compound, case, theory, remark, result
non-crystalline As2Se3, "one CH4 molecule, at the top of the barrier in one periodic cell's bottleneck, closest contact 2.49 Å between H of the gas and As of the glass, opening centred 1.76 Å from the nearest atom of the undisturbed structure", r²SCAN+rVV10, "a learned potential made the glass; one of the path's saddles is unconfirmed, so the barrier may be too low; a lower path may be missing", harmonic wavenumber of the guest with the glass held still (7th highest mode) 1320 cm-1; harmonic wavenumber of the guest with the glass held still (8th highest mode) 1300 cm-1; harmonic wavenumber of the guest with the glass held still (9th highest mode) 1270 cm-1; harmonic wavenumber of the guest with the glass held still (10th highest mode) 400 cm-1; harmonic wavenumber of the guest with the glass held still (11th highest mode) 310 cm-1; harmonic wavenumber of the guest with the glass held still (12th highest mode) 270 cm-1
amorphous TiSi2O6, "one H2O molecule, at one cell's lowest site, centred 2.09 Å from the nearest atom of the undisturbed glass, closest contact H to O 1.61 Å, at rest", r²SCAN+rVV10, a learned potential made the glass; bonds of the glass change, harmonic wavenumber of the guest with the glass held still (7th highest mode) 440 cm-1; harmonic wavenumber of the guest with the glass held still (8th highest mode) 280 cm-1; harmonic wavenumber of the guest with the glass held still (9th highest mode) 140 cm-1